Computed values

When Pt on Si's site next to interstitial Li in diamond cubic Si (Fd-3m) (charge +1, atom: Si with 1 Pt at 2.36 Å, 3 Si at 2.38 Å and 1 Li at 2.68 Å, 2.4 Å from the defect) is calculated with r²SCAN ΔSCF (remark: such values missed their lab check; the ground state's spin is unsure; one k-point can split like atoms by about 0.3 eV; the frozen core may make Si's shifts 10 to 20% too large), the initial-state Si 2p binding-energy shift with respect to the pristine crystal is 0.65 eV.
We ran PBEsol ΔSCF on HSE06 geometries on a Si atom (bonded to 1 H at 1.48 Å, 2 O at 1.64 to 1.65 Å and 1 Si at 2.31 Å; bonded to the added H; 0.2 Å into the Si0.5Ge0.5 from the interface) at interstitial H (charge 0; spin moment 1 μB; 0.6 Å into the amorphous SiO2 from the interface) in a stack of SiO₂ on Si₀.₅Ge₀.₅(001) pseudomorphic to Si (remark: atoms' shifts narrowly missed their lab check; one small model of the interface; the alloy is an ordered stand-in; includes a wider rearrangement of the stack; the frozen core made Si's shifts 12% too large in test molecules) and found that its ΔE_init(Si 2p) relative to the mean binding energy inside defect-free Si₀.₅Ge₀.₅ is 0.57 eV and its Si 2p CLS, final-state term (zero at the mean line inside defect-free Si₀.₅Ge₀.₅) is 1.13 eV.